Simulation summary

(2 1 0) ordered BaHf₀.₅Zr₀.₅O₃ surface in Fm3̄m, #225; r2SCAN meta-GGA; surface formation energy 1.46 J m⁻²
(0 1 1) Ga₂BaSe₄ surface in Cccm, #66; r2SCAN meta-GGA; surface formation energy 0.26 J m⁻²
(1 1 2) ordered MgIn₀.₂₅Ga₁.₇₅Te₄ surface in P4̄, #81; r2SCAN meta-GGA; surface formation energy 0.37 J m⁻²
Fe2Al2N in P-4m2, (100) surface; r2SCAN meta-GGA; surface formation energy 1.57 J m⁻²
Ti8ON4 in P-4m2, (100) surface; r2SCAN meta-GGA; surface formation energy 1.70 J m⁻²
(0001) Pt₂IrNi₃ surface in P3m1, #156; r2SCAN meta-GGA; surface formation energy 1.03 J m⁻²
(3 1 0) TlSe-type In₀.₅Ga₀.₅Te surface; r2SCAN+rVV10; surface formation energy 0.35 J m⁻²
TmRh2Ge2 in I4/mmm, (105) surface; r2SCAN meta-GGA; surface formation energy 1.33 J m⁻²
(0001) NbKTe₂ surface in P6₃/mmc, #194; r2SCAN meta-GGA; surface formation energy 0.48 J m⁻²
(0 1 0) Pd₃Ni₂Fe surface in Cmmm, #65; r2SCAN meta-GGA; surface formation energy 1.89 J m⁻²
(1 1 0) Ta₃B₄ surface in Immm, #71; r2SCAN meta-GGA; surface formation energy 2.88 J m⁻²
Ba2PdH4 in I4/mmm, (102) surface; r2SCAN+rVV10; surface formation energy 0.61 J m⁻²
(011̄5) W₃TiC₄ surface in R3m, #160; r2SCAN meta-GGA; surface formation energy 3.40 J m⁻²
Ta2Os in I4/mmm, (116) surface; r2SCAN meta-GGA; surface formation energy 2.98 J m⁻²
(1 0 5) Cu₂Ba₃Se₂F₄ surface in I4/mmm, #139; r2SCAN meta-GGA; surface formation energy 0.41 J m⁻²
CoGa2Al in Cmcm, (111) surface; r2SCAN meta-GGA; surface formation energy 1.25 J m⁻²
(0001) Co₃Ta₂Si surface in P6₃/mmc, #194; r2SCAN meta-GGA; surface formation energy 2.74 J m⁻²
(1 3 1) thallium tungstate surface in Fddd, #70; r2SCAN+rVV10; surface formation energy 0.26 J m⁻²
(101̄3) AlCo₃Nb₂ surface in P6₃/mmc, #194; r2SCAN meta-GGA; surface formation energy 2.52 J m⁻²
(1 1 2) Be₃GePN₅ surface in C2, #5; r2SCAN meta-GGA (remark: may be polar); surface formation energy 2.49 J m⁻²
(0001) PbTa₃C₂S₂ surface in P6₃/mmc, #194; r2SCAN meta-GGA; surface formation energy 0.29 J m⁻²
(1 0 5) Hf₅C₄N surface in Immm, #71; r2SCAN meta-GGA; surface formation energy 1.81 J m⁻²
Li3OCl in Pm-3m, (110) surface; r2SCAN meta-GGA; surface formation energy 0.66 J m⁻²
(1 0 3) CuLaSb₂ surface in P4/nmm, #129; r2SCAN meta-GGA; surface formation energy 0.78 J m⁻²
(1 0 0) NbTi₃C₄ surface in Pm3̄m, #221; r2SCAN meta-GGA; surface formation energy 1.69 J m⁻²
(1 1 0) TlLiSe₂ surface in I4̄2d, #122; r2SCAN meta-GGA; surface formation energy 0.36 J m⁻²
(3 3 1) TcV₂Si surface in F4̄3m, #216; DFT (PBEsol); surface formation energy 2.64 J m⁻²
(2 1 2) Zr₃Hf₄SbO₁₆ surface in P1, #1; r2SCAN meta-GGA; surface formation energy 1.23 J m⁻²
PbZn31Te32 in Pm, (100) surface; r2SCAN+rVV10; surface formation energy 0.39 J m⁻²
Be2NiAl2GeO8 in Pmc21, (110) surface; r2SCAN+U; surface formation energy 1.97 J m⁻²
(0 1 1) ThCuLaBaS₅ surface in Fmmm, #69; r2SCAN meta-GGA; surface formation energy 0.65 J m⁻²
(3 3 1) zinc-blende indium bismuthide surface; r2SCAN+rVV10; surface formation energy 0.52 J m⁻²